An F atom (bonded to Mo; F-Mo 1.82 Å; one of 4 alike) of intact adsorbed MoF6 on amorphous Al$_2$O$_3$ surface at a coverage of 7.2 F atoms per nm² (coverage 0.90 × 10¹⁴ cm⁻²) was studied in PBEsol ΔSCF on r²SCAN+rVV10 geometries (remark: its lab check passed, but had no case like this; one small patch, and a learned potential made the glass; the surface is metastable, as it has a lower form; at best metastable, as a reacted form is lower; less sure, as electrons probably drifted into a level that the hole pulls down), where its F 1s core-level binding energy (CLBE, from the surface's pre-adsorption vacuum level, aligned to one measured peak) equals 692.86 eV.

Within PBEsol ΔSCF on r²SCAN+rVV10 geometries, an F atom (in F2S; bonded to S; one of 2 alike) of reacted SF4 (split into F2OS (with O from the slab, on Ir) and 2 × F (on Ir)) on Ir(111)-(2×2)-O (θ = 1/4, fcc sites) (coverage 0.98 × 10¹⁴ cm⁻²) (remark: its lab check passed, but had no case like this; other products may be lower) is found to have a F 1s binding energy (referenced to the Fermi level, calibrated to one measured line) of 685.84 eV.

An added F atom (bonded to 1 Si at 1.59 Å; 1.1 Å into the amorphous SiO2 from the interface) at a Si dangling bond (backed by three C) with added F (charge 0; 0.3 Å into the amorphous SiO2 from the interface) in a stack of SiO$_2$ film on (1$\bar{1}$00)-oriented 4H-SiC was studied in r²SCAN ΔSCF on HSE06 geometries (remark: atoms' shifts narrowly missed their lab check; one small model of the interface), where its F 1s binding energy relative to the 4H-SiC valence band maximum, calibrated to one measured line equals 684.62 eV.

An F atom (in F3Si; bonded to Si; one of 3 alike) of reacted SiF4 (split into CH3F3Si (with CH3 from the slab, with no bond to the surface) and F (on Si)) on SiO$_2$(101) (α-cristobalite, OSiMe3: 2.4 nm⁻², OH: 2.4 nm⁻²) (coverage 0.61 × 10¹⁴ cm⁻²) was studied in HSE06 ΔSCF on r²SCAN+rVV10 geometries (remark: its lab check passed, but had no case like this; one of several forms of this termination; other products may be lower), where its F 1s core-level binding energy (CLBE, from the surface's pre-adsorption vacuum level, aligned to one measured peak) equals 692.23 eV.